Simulation summary

| Formula | Symmetry | Method | Remark | Result |
|---|---|---|---|---|
| P-3m1 La2O3(0001) on I4/mmm Li2CN2(213) | - | r²SCAN+rVV10 | - | separation work 0.803 J/m²; minimum interfacial distance 1.91 angstrom; interface dipole potential -0.637 eV |
| Yb(100)/CuSbS2(100) | - | r²SCAN+rVV10 | - | minimum interfacial distance 2.63 angstrom; interface dipole potential -1.51 eV |
| Sc2TeO6 | P321 | HSE06 | - | theoretical band gap 4.96 eV |
| BeTe(110)/GaAs(110) | - | r²SCAN+rVV10 | - | separation work 1.41 J/m²; minimum interfacial distance 2.22 angstrom; interface dipole potential -0.102 eV |
| AuIr/a-Al2O3 | - | r2SCAN | a learned potential made the glass | vacuum work function of the separated metal slab 4.98 eV; work of separation with slabs frozen at the interface geometry 0.699 J/m² |
| WTe2(001)/BeSe(111)B, lattice match 4 | - | r²SCAN+rVV10 | - | minimum interfacial distance 2.53 angstrom; interface dipole potential -1.13 eV |
| Nb3Sn(111)/Bi2Te2Se(0001) | - | r²SCAN+rVV10 | this method failed a lab check: work of separation | separation work 2.25 J/m² |
| Au(110)/SrP(10-10) contact | - | r²SCAN+rVV10 with HSE06 band edges | this method failed a lab check: a barrier's change between two metals on one substrate | electron Schottky barrier 0.815 eV; hole Schottky barrier 0.321 eV |
| Tm2O2S(01-11)/MgPdF6(01-12) | - | r²SCAN+rVV10 | - | separation work 0.554 J/m²; minimum interfacial distance 2.20 angstrom; interface dipole potential -1.52 eV |
| Te(10-10)/YCuO2(11-20) | - | r²SCAN+rVV10 | - | separation work 0.478 J/m²; minimum interfacial distance 2.76 angstrom; interface dipole potential 0.560 eV |
| MnIr(110)/RbNdO2(10-14) contact | - | r²SCAN+rVV10 with HSE06 band edges | this method failed a lab check: a barrier's change between two metals on one substrate; 4f levels left out | electron Schottky barrier 1.87 eV; hole Schottky barrier 2.92 eV |
| Co2Si(100)/rhombohedral InSe(0001), lattice match 2 | - | r²SCAN+rVV10 | this method failed a lab check: work of separation | separation work 1.30 J/m² |
| I4/mcm CuAl2(110) on C2/c Nb2O5(100) | - | r²SCAN+rVV10 with HSE06 band edges | this method failed a lab check: a barrier's change between two metals on one substrate | electron Schottky barrier 0.315 eV; hole Schottky barrier 3.79 eV |
| Fm-3m CaS(100) on P4/nmm ThOS(001), fit 2 | - | r²SCAN+rVV10 with HSE06 band edges | - | hole barrier from the film into the substrate 1.29 eV; electron barrier from the substrate into the film 2.84 eV |
| ZnxCd1−xSe (x = 0.0625)/CdxMg1−xSe (x = 0.3125) interface grown on InP(001) | - | HSE06 with spin–orbit coupling | - | electron barrier from the first layer into the second layer 0.785 eV; hole barrier from the first layer into the second layer 0.553 eV; theoretical Eg(first layer) 1.36 eV; theoretical Eg(second layer) 2.69 eV |
| Fm-3m Li2S(111) on P-3m1 HfS2(0001) | - | r²SCAN+rVV10 | - | separation work 0.266 J/m²; minimum interfacial distance 2.87 angstrom; interface dipole potential -0.385 eV |
| ZnTe(110)/Y2O3(110) | - | r²SCAN+rVV10 | - | separation work 0.552 J/m²; minimum interfacial distance 1.95 angstrom; interface dipole potential 1.65 eV |
| BaCu2O2(001)/BaMgF4(010) | - | r²SCAN+rVV10 | - | separation work 0.798 J/m²; minimum interfacial distance 2.52 angstrom; interface dipole potential -0.949 eV |
| Ba4Sb2O(001)/Cu2HgSiTe4(001) | - | r²SCAN+rVV10 | - | separation work 0.660 J/m²; minimum interfacial distance 2.55 angstrom; interface dipole potential -1.14 eV |
| WTeS/MoSSe vdW heterojunction | - | r²SCAN+rVV10 | - | interlayer binding energy 17.8 meV Å⁻²; interface spacing 3.44 angstrom; interface dipole energy 0.0481 eV |
| cubic CdSe(110) deposited on AlSb(110) | - | r²SCAN+rVV10 with HSE06 band edges | - | hole barrier from the film into the substrate -1.11 eV; electron barrier from the substrate into the film -1.28 eV |
| Er11Co4Al9 | Cmmm, orthorhombic | r2SCAN | - | shear modulus G 47 GPa; Young's modulus 116 GPa |
| Te(10-10)/BaMg2P2(0001) | - | r²SCAN+rVV10 | - | separation work 0.544 J/m²; minimum interfacial distance 2.60 angstrom; interface dipole potential 0.892 eV |
| ZnGa2S4(100)/TaON(100) | - | r²SCAN+rVV10 | - | separation work 0.770 J/m²; minimum interfacial distance 1.82 angstrom; interface dipole potential 0.625 eV |